DFT results

We ran r²SCAN+rVV10 on a random alloy of Cu2CdGeTe0.4Se3.6 [I-42m] and found that its formation energy is -0.38 eV/atom. When a random mixed crystal of Mo0.25Cr0.75P4 [#15] is calculated with r²SCAN, the formation energy is -0.33 eV/atom. We ran r²SCAN+U on a random mixed crystal of MgV0.75Al1.25O4 [#141] and found that its formation energy is -3.09 eV/atom. We ran r²SCAN+rVV10 on a random mixed crystal of BaAgP0.233Sb0.767 [#194] and found that its formation energy is -0.90 eV/atom. When a random mixed crystal of Mn3Ni0.5Cu0.5N [#221] is calculated with r²SCAN, the formation energy is -0.35 eV/atom. When CdZn4O5 [I-4m2] is calculated with r²SCAN, the formation energy is -1.52 eV/atom. When PbTiO3 (tetragonal, P4mm) is measured, the formation enthalpy is -1145.2 kJ/mol, or -2.3738 eV/atom (298 K). We ran r²SCAN+rVV10 on PbTiO3 (lead titanium oxide) [#12] and found that its formation energy is -2.54 eV/atom. We ran r²SCAN+rVV10 on TaNS [R-3m] and found that its formation energy is -1.27 eV/atom. When a random mixed crystal of Pb0.233La0.767Te [#225] is calculated with r²SCAN+rVV10 (remark: The cell didn't keep the structure that is given, since its atoms moved up to 1.5 Å from their sites, so its values are those of a distorted form), the formation energy is -1.52 eV/atom. We ran r²SCAN+U on pyrochlore Y2V2O7 and found that its formation energy is -3.21 eV/atom. We ran r²SCAN+rVV10 on Ba3Ti2S7 [#65] and found that its formation energy is -1.99 eV/atom. We ran r²SCAN on a random mixed crystal of Hf2Ge0.5Ga0.5 [#140] and found that its formation energy is -0.60 eV/atom. We ran r²SCAN on a random mixed crystal of FeSnZr [#140] (remark: The cell didn't keep the structure that is given, since it was strained by 4%, so its values are those of a distorted form) and found that its formation energy is -0.13 eV/atom. We ran r²SCAN on a random mixed crystal of Ni0.733Rh0.267Al [#221] and found that its formation energy is -0.78 eV/atom. When Ti2Ir2BiAs [#6] is calculated with r²SCAN, the formation energy is -0.73 eV/atom. When Zn3V4(PO4)6 [#2] is calculated with r²SCAN+U, the formation energy is -2.46 eV/atom. When PdZr2Se6 [#12] is calculated with r²SCAN+rVV10, the formation energy is -1.03 eV/atom. When a random alloy of Zr0.743Ce0.257O2 [Fm-3m] is calculated with r²SCAN, the formation energy is -3.68 eV/atom. We ran r²SCAN on SrGd2O4 [#62] and found that its formation energy is -3.51 eV/atom. We ran r²SCAN on LaY3S6 [#11] and found that its formation energy is -2.45 eV/atom. We ran r²SCAN on a random mixed crystal of SrBiSbO6 [#162] and found that its formation energy is -1.78 eV/atom. We ran r²SCAN on Ti5NbO12 [#12] and found that its formation energy is -3.23 eV/atom. We ran r²SCAN on Li3InSb2 [#72] and found that its formation energy is -0.52 eV/atom. When U3Si2C2 [#139] is calculated with r²SCAN, the formation energy is -0.40 eV/atom. When a random mixed crystal of Ni0.254Co0.746 [#225] is calculated with r²SCAN, the formation energy is 0.01 eV/atom. When Ba6PdN [C2/m] is calculated with r²SCAN+rVV10, the formation energy is -0.35 eV/atom. When La3NiInS7 [P63] is calculated with r²SCAN, the formation energy is -1.82 eV/atom. We ran r²SCAN on a random mixed crystal of CuW0.125Mo0.875O4 [#2] and found that its formation energy is -1.67 eV/atom. We ran r²SCAN+rVV10 on YO(NO3) [Aem2] and found that its formation energy is -1.86 eV/atom. We ran r²SCAN on a random mixed crystal of CuGa0.625B0.375Se2 [#122] and found that its formation energy is -0.41 eV/atom. When a random mixed crystal of Cu2Cd0.75Fe0.25GeSe4 [#121] is calculated with r²SCAN, the formation energy is -0.39 eV/atom. We ran r²SCAN on a random mixed crystal of Y3.833In2.167WO12 [#148] and found that its formation energy is -3.01 eV/atom.